Calculated properties

According to hybrid DFT (HSE06), V_O with 2 N substituting for 2 adjacent O, near the amorphous HfO2/amorphous In2O3 interface (a-HfO2 side of interface 1, d = 1.0 Å) (remark: one site in one model; the defect moves or rebonds away from this site) has a net spin magnetic moment in charge state +1 of 1 μB and a largest atomic Hirshfeld spin population, on N, charge state +1 of 0.71 μB.
At the r²SCAN on HSE06 geometries level, an Ag_Ti center in antiferrodistortive strontium titanium trioxide (charge -1, spin 1, about C1 symmetry, nucleus: Ti with 6 O at 1.84 to 2.06 Å, 3.9 Å from the atom with the most spin, mean of 3 alike) (remark: not checked against measurements; some of the distortion may be the host's own) shows a quadrupole coupling constant eQV_zz/h for titanium-47 of -15.0 MHz.
According to DFT (r2SCAN), H interstitial in amorphous In-Sn-Zn-O (In:Sn:Zn = 3:1:2) (no. of sampled sites that can trap electrons: 18, Fermi level position: CBM) (remark: a learned potential made the glass; not checked against measurements) has a percentage of sites favoring the +1 charge state energetically of 100 %.
At the rev-vdW-DF2 level, an ordered monolayer of the thiol C6HF5S (R-SH → RS* + ½ H2, R = pentafluorophenyl) on Ag(111) (clean surface) (2.78 molecules/nm², 1 per cell) (remark: this kind of calculation missed its lab check; without the metal adatoms that real thiolates bind; such changes were mostly too negative) shows a work function change upon coating of 0.72 eV.
At the PBEsol on HSE06 geometries level, a Rh_Al center in corundum (aluminum(III) oxide) (charge +2, spin 1, about C1 symmetry, nucleus: Rh with 6 O at 1.84 to 1.98 Å, part of the defect and with the most spin) shows a spin-up minus spin-down electron count in the atom's Voronoi cell of 0.955 electrons.
According to DFT (PBEsol), the 16-formula-unit anatase TiO2 cell containing 1 substitutional In_Ti and 1 interstitial H_i (lowest-energy arrangement found, relaxed stress-free, SG Pm, a ≤ b per the ideal anatase lattice, single domain at 0 K with strain fixed) (remark: the same calculation in r2SCAN+rVV10 missed its lab check; the cell is polar, so this may be a frozen ferroelectric's response) has a lowest principal static k-value of 27.4, a median eigenvalue of the static permittivity tensor εs of 66.2 and a largest eigenvalue of the static dielectric tensor of 89.0.
At the ωB97X-D3(BJ) level, gaseous Ru(CH3)3Cl shows a dipole moment of 3.13 D.
According to r²SCAN on HSE06 geometries, a Mg_B center in hexagonal boron nitride (at the measured lattice, charge +1, spin 1, about C3v symmetry, nucleus: N with 3 B at 1.44 to 1.45 Å, 2.42 Å from the atom with the most spin, mean of 6 alike) (remark: in a test radical the isotropic part was over 25% off the all-electron value) has a ¹⁴N isotropic hyperfine coupling constant of 3.93 MHz and an axial part b of the ¹⁴N hyperfine interaction (A∥ = a_iso + 2b) of 1.27 MHz.
At the PBEsol on r²SCAN geometries level, niobium diffusion by exchange with a vacancy in rhodium aluminide (No. 221) (substitutional on the Al site, paired with V_Al) (remark: not checked against measurements; activation energies built on it missed their lab check) shows a 3D migration barrier of 3.00 eV and a highest transition-state energy among the impurity hops, referenced to the ground-state impurity–vacancy complex of 3.00 eV.
According to ωB97M-V/C-PCM//B3LYP-D4, the aqueous scission of the silicon–nitrogen bond in SiF3-N(CH3)SiH3 (a molecular model for SiCN) by HF in the presence of H3O⁺ (associative mechanism, 3 additional explicit waters, preformed etchant complex at 1 mol/L) (remark: this method missed its lab check; in ωB97M-V/SMD it lies below a neighboring minimum, so is no barrier from that side) has a free energy of the hydrogen-transfer transition state TS2 with respect to the isolated reactants at 25 °C of 50.0 kJ mol⁻¹.
At the hybrid DFT (HSE06) level, an Ag_Zr center in m-zirconium(IV) oxide (charge +2, spin 1/2, about C1 symmetry, nucleus: Ag with 6 O at 1.96 to 2.10 Å, part of the defect, 2.87 Å from the atom with the most spin) (remark: a lower, rearranged state exists) shows a spin-up minus spin-down electron count in the atom's Voronoi cell of -0.003 electrons and a net p-electron spin within the atom's projector augmented-wave sphere of -0.001 electrons.
According to r²SCAN+rVV10, the reaction Ge-Se + NH3 → Ge-NH2 + H-Se of one molecule with one Ge-Se bond in amorphous GeSe2 network (at one 2.4 Å bond picked for a low product, with the attacked Ge bonded to 4 Se, and the leaving Se to 1 Se and 1 Ge at an angle of 108° to the bond, in the product) (remark: a learned potential made the glass) has an attacked-Ge Bader charge of 1.30 e, a Bader effective charge of the departing Se atom of 0.10 e, a Bader charge on the N atom of the molecule of -1.34 e and a Bader charge on the transferred H atom of -0.04 e.
According to optB88-vdW//rev-vdW-DF2, the bond-breaking step SiCl3N(CH3)2* → N(CH3)2* + SiCl3* on the Mo/Si-terminated (110) slab of tetragonal MoSi2 (remark: not checked against measurements) has an energy change of the surface reaction, each species adsorbed on its own of -0.07 eV.
At the r²SCAN with half a core hole level, an O atom (neighbours Ga at 1.81 Å (which has 4 O), Ga at 1.93 Å (5 O), Zn at 1.94 Å (4 O)) in amorphous Ga-Zn oxide (Ga:Zn = 1:1) (defect-free, quenched sample 2, 1 eV broadening, energy scale calibrated to ZnO's measured peak) (remark: such values missed their lab check; a learned potential made the glass) shows an E_onset (O K-edge, σ = 0.25 Mb) of 532.42 eV, an O K-edge XAS centroid (528–548 eV) of 539.22 eV, a position of the 1st of 3 absorption peaks at the O K edge of 534.8 eV, an energy position of oxygen K-edge XANES peak 2 of 3 of 537.4 eV and an O K-edge XANES peak position (peak 3 of 3) of 539.0 eV.
At the collision-limit rate theory on ωB97M-V//ωB97X-D3(BJ) level, the homogeneous gas reaction in which ScH2Br and BH3 swap ligands to yield ScH3 and BH2Br (remark: not checked against measurements; no saddle was found, and the real rate may be far lower; the pair may be trapped as a complex) shows a log₁₀ of the upper-bound fraction of reactive collisions at 100 °C (infinite-pressure limit) of -19.8, a log₁₀ of the upper-bound fraction of reactive collisions at 200 °C (infinite-pressure limit) of -15.7, a log₁₀ of the upper-bound fraction of reactive collisions at 300 °C (infinite-pressure limit) of -13.0 and a log₁₀ of the upper-bound fraction of reactive collisions at 400 °C (infinite-pressure limit) of -11.1.
According to r²SCAN+rVV10, Hf(NEtMe)4 adsorbed on a free monolayer of WS2 (molecularly adsorbed at 0.72 per nm²) has an adsorbate charge state from Bader charge analysis (net charge, electron gain negative) of 0.03 e and a VL shift upon adsorption of -0.24 eV.
According to ωB97M-V/SMD//B3LYP-D4 with no outer waters, [Pb(C10H12N2O8)]2− in water (roughly trigonal prismatic, singlet, ligand bound by 2 amine N and 4 carboxyl O; ligand, in any protonation state: ethylenediaminetetraacetate) has a HOMO level of -8.788 eV, a LUMO energy (may be a diffuse state) of 0.842 eV, a ΔG_solv (implicit solvent) of -754.5 kJ mol⁻¹ and a dipole moment in the center-of-mass frame of 6.79 D.
According to PBEsol on HSE06 geometries, an O vacancy (charge 0; 2.7 Å into the amorphous InGaZn4O7 from the interface; nearest its centre are Ga at 1.5 Å, Zn at 1.7 Å and Zn at 2.0 Å) in a stack of amorphous HfO2 on amorphous InGaZn4O7 (remark: atoms' shifts narrowly missed their lab check; one small model of the interface) has a defect-induced Ga 2p core-level binding-energy shift without final-state effects, for an individual atom 1.5 Å from the defect centre of 0.45 eV, a defect-induced Zn 2p core-level binding-energy shift without final-state effects, for an individual atom 1.7 Å from the defect centre of 0.65 eV, an initial-state Zn 2p core-level shift (CLS) in binding energy due to the defect for a single atom at 2.0 Å from its centre (lower in value of 2 inequivalent sites there) of 0.46 eV, a defect-induced Zn 2p core-level binding energy shift (initial-state approximation, single atom at 2.0 Å from the defect centre, higher-valued of 2 groups there) of 0.56 eV, a defect-induced O 1s core-level binding-energy shift without final-state effects, for an individual atom 2.6 Å from the defect centre of -0.02 eV and an initial-state O 1s core-level shift (CLS) in binding energy due to the defect for a single atom at 2.7 Å from its centre (lower in value of 2 inequivalent sites there) of 0.05 eV.
According to r²SCAN + one-dimensional multiphonon theory with HSE06 coupling, a nearest-neighbor v_Ga–Hf_Ga pair in β-gallium sesquioxide (No. 12) (4-fold O-coordinated Ga site (mean distance 1.84 Å) and 4-fold O-coordinated Ga site (mean distance 1.84 Å), total magnetic moment 2 μB for q = 0 and 1 μB for q = -1) (remark: it has rearranged away from the named sites; one charge is never the lowest (negative U); such values missed their lab check badly, and real capture can be far faster) has a direct nonradiative multiphonon electron capture cross section at T = 300 K, initial charge state 0 of 2.1e-21 cm².
According to DFT (r2SCAN), an O atom (bonded to 2 Ga and 1 Zn; 2.48 Å from the defect) at an O vacancy holding two H (charge 0; as two H on metals; the missing O was bonded to 2 Ga and 1 Zn; nearest metals Ga at 1.7 Å, Ga at 1.9 Å, Zn at 2.0 Å, Zn at 3.0 Å and Ga at 3.1 Å) in gallium zinc oxide (amorphous, 2 Ga per 1 Zn) (remark: such values missed their lab check; a learned potential made the glass) has a C_Q (e²qQ/h) of ¹⁷O of 5.39 MHz and an EFG asymmetry parameter η of 0.71.
According to RPBE on r²SCAN geometries, a Zn_Ti center in titanium diboride (No. 191) (remark: not checked against measurements; may not be converged with the cell's size) has a dissolution energy of Zn with elemental bulk Zn and Ti as reference states of 4.82 eV.
At the rev-vdW-DF2 level, CHC adsorbed on Al/Ir-terminated IrAl(110) precovered with 15.6 Al per nm² (1.02 nm² cell) (remark: this method missed its lab check on clean surfaces) shows a formation energy w.r.t. CH4(g) + H2(g) of 3.43 eV and a shift in adsorption energy vs. the clean surface (positive if weaker) of 0.54 eV.
According to LAK on r²SCAN geometries, diamond (Fd-3m) with Ga_C defects at a concentration of 1.4×10²¹ cm⁻³ (site fraction 0.781%) (without spin-orbit coupling, periodic arrangement of neutral dopant atoms, undoped bulk r2SCAN cell dimensions) (remark: not checked against measurements; its carriers are neither clearly free nor bound) has a net magnetic moment per dopant of 0.78 μB, a Ga local moment of 0.13 μB and a magnetic moment on the neighbours of Ga of 0.23 μB.
According to r²SCAN on HSE06 geometries, a Zn_La center in hexagonal lanthanum sesquioxide (No. 164) (charge -2, spin 1/2, about Cs symmetry, nucleus: La with 7 O at 2.34 to 2.76 Å, 6.16 Å from the atom with the most spin) (remark: this charge is never the stable one; the isotropic part lacks core polarization) has an isotropic HFCC for lanthanum-139 of 28.5 MHz and an axial component T of the ¹³⁹La A-tensor (A∥ = a_iso + 2T) of 0.27 MHz.
According to r²SCAN+rVV10, the reaction TaCl5 → TaCl4* + Cl* (dissociative adsorption) on Al(111) surface, no adsorbates or surface termination groups (1.10 nm² surface cell) has a R(Ta-Cl) in the transition-state geometry, bond broken of 3.25 Å and a lower bound on ν_imag at the transition state of 61 cm-1.
At the ωB97X-D3(BJ) level, the gas-phase protolysis Sn(NH2)Cl3 + NH3 → Sn(NH2)2Cl2 + HCl shows a ΔSr(T = 298 K, P = 1 bar) of -4.5 J/(mol K) and a ZPE contribution to the enthalpy of reaction of -7.9 kJ mol⁻¹.
According to hybrid DFT (HSE06), Ca on Ga's site next to Mn on Ga's site in wurtzite GaN (P63mc) (net spin 4 μB at charge -1 and 5 μB at charge -2) (remark: the pair isn't bound at some charges; from an extrapolated curve; such barriers missed their lab check, and real ones can be far lower) has an Eb,p (classical, CC diagram, q = -2 before capture) of 1.60 eV.
According to binary-encounter-Bethe (BEB) theory on G0W0 levels//ωB97X-D3(BJ), gaseous ZnMe2(NCMe) (name: (acetonitrile)dimethylzinc) (remark: not checked against measurements) has a total EI cross section (10 eV) of 0.251 Å², a total EI cross section (12 eV) of 0.802 Å², a total EI cross section (15 eV) of 2.43 Å², a total EI cross section (20 eV) of 5.84 Å², a total EI cross section (30 eV) of 11.0 Å² and a total EI cross section (50 eV) of 15.3 Å².
At the ωB97X-D3(BJ) level, the product complex of the gas-phase ligand exchange Ru(acac)3 + BH3 → RuH(acac)2 + BH2OC(CH3)(CHC(CH3)(O)) (doublet; acac: acetylacetonate) shows a scissile Ru–O bond distance of 4.40 Å, a Ru-O Mayer bond order (bond broken by the reaction) of 0.00, a scissile B–H bond distance of 4.47 Å, a B-H Mayer bond order (bond broken by the reaction) of 0.00, a r(Ru–H) for the bond made in the reaction of 1.52 Å and a Mayer bond order of the new Ru–H bond made by the reaction of 0.99.
At the ωB97M-V/SMD//B3LYP-D4 level, the aqueous cleavage of the Si-O bond of Si(CH3)2-O in the ring Si(CH3)2O(SiH2O)2 (a cluster model of a low-k organosilicate) by HF with H3O⁺ (3 additional explicit water molecules, 1 M preassociated etchant, direct pathway without adduct formation) (remark: this method missed its lab check) shows an activation free energy at 25 °C (largest rise from the reactants or any earlier minimum) of 83.9 kJ mol⁻¹ and a base-10 logarithm of the per-bond Eyring rate in s⁻¹ at 25 °C and a pre-associated etchant concentration of 1 mol L⁻¹ of -1.9.
At the HSE06 on r²SCAN geometries level, an O atom (neighbours Ga at 1.83 Å (which has 4 O), In at 2.06 Å (5 O), In at 2.08 Å (6 O); 2.65 Å from the defect) at an O vacancy holding one H (charge -1; as H on metal; the missing O was bonded to 1 In, 1 Ga and 1 Zn; nearest metals Ga at 1.5 Å, Zn at 1.7 Å, In at 2.3 Å, Zn at 3.0 Å and Zn at 3.3 Å) in low-density a-InGaZnO4 model with ρ = 5.24 g·cm⁻³ (remark: such values missed their lab check; a learned potential made the glass; it may ionize in a larger cell; metals trap two of the electrons, and in HSE06 such forms are almost never as stable as charge +1) shows a C_Q (e²qQ/h) of ¹⁷O of 6.31 MHz and an EFG asymmetry parameter η of 0.12.
According to transition-state theory with Eckart tunneling on ωB97M-V//ωB97X-D3(BJ), the homogeneous gas reaction in which WO2Cl2 and AlH(CH3)2 swap ligands to yield WH(O)2Cl and Al(CH3)2Cl (remark: not checked against measurements; in ωB97M-V at 300 °C it's limited by collisions, so only an upper bound; overstated, as the saddle lies below the reactants) has a log₁₀[k∞(100 °C)/(cm³ molec⁻¹ s⁻¹)] of -9.5, a log₁₀[k∞(200 °C)/(cm³ molec⁻¹ s⁻¹)] of -9.4, a log₁₀[k∞(300 °C)/(cm³ molec⁻¹ s⁻¹)] of -9.4 and a log₁₀[k∞(400 °C)/(cm³ molec⁻¹ s⁻¹)] of -9.7.